Calculated properties

1. TaV₂Fe₃(1 0 1) surface (#123), 10.7 Å film: DFT (LDA) electronic DOS in a window of about ±0.2 eV centered on the Fermi energy 0.732 states/eV per atom
2. InAl₄P₂As₃(1 0 0) surface (#44), 4.0 Å film: DFT-PBEsol VBM depth below vacuum 5.24 eV
3. PdAu2Cu2Zn2, (001) film, about 12 Å thick (on the ordered crystal's own axes), with In for the outermost Au: SG4 electronic DOS in a window of about ±0.2 eV centered on the Fermi energy 0.357 states/eV per atom
4. Mg₂Rh₅AlB₂ (#127), gallium substitutional on boron (Ga_B), 1 in 8: hybrid DFT (HSE06) electronic DOS in a window of about ±0.4 eV centered on the Fermi energy 0.226 states/eV per atom
5. Fr2AlSb2 (C2/c), Pb substituting for Al, 1 in 6: DFT-PBEsol (remark: doubtful: the average over energy may be far from the value at the Fermi level itself, and can even change the other way) electronic DOS in a window of about ±0.4 eV centered on the Fermi energy 0.735 states/eV per atom
6. SrPd4Si2 (P42/mnm), neutral B interstitial, 28-atom cell, from the pure elements: vdW-DF3-opt1 (remark: doubtful: it includes the strain energy of another functional's geometry) ΔEf 1.13 eV
7. Ti2MnIr2CuGa2 (P-4m2): DFT (r2SCAN) electronic DOS in a window of about ±0.4 eV centered on the Fermi energy 0.338 states/eV per atom
8. NbGeAs(1 0 0) surface (#129), 10.7 Å film: DFT-PBEsol γ_surf 1.70 J m⁻²
9. La₂ScZn(1 1 0) surface (#99), 10.0 Å film: DFT (r2SCAN) theoretical Eg 0.00 eV
10. Mo₅CrC₆ (#44): DFT-PBEsol electronic DOS in a window of about ±0.4 eV centered on the Fermi energy 0.261 states/eV per atom
11. Y₂AuAg₃ (#99): DFT-PBEsol electronic DOS in a window of about ±0.4 eV centered on the Fermi energy 0.364 states/eV per atom
12. In₂SnTe (#122), cadmium substitutional on indium (Cd_In), 1 in 16: DFT-PBEsol (remark: doubtful: the moment doesn't fit the electron count, so bands are partly filled on this k-mesh) total spin magnetic moment of the cell 0.628 μB, maximum local spin moment 0.055 μB
13. MgY₂Al (#123), zinc substitutional on aluminum (Zn_Al), 1 in 8: SG4 electronic DOS in a window of about ±0.4 eV centered on the Fermi energy 0.764 states/eV per atom
14. CsRb3Cu2P2 (Pm), K substituting for Cs, 1 in 4: hybrid DFT (HSE06) (remark: doubtful: it includes the strain energy of another functional's geometry) ΔE_sub -0.10 eV
15. Mg₅In(1 0 0) surface (#38), 4.8 Å film: DFT-PBEsol γ_surf 0.80 J m⁻²
16. ReSeTe (#2): r²SCAN+D3(BJ) cell volume per atom 23.5 Å3/atom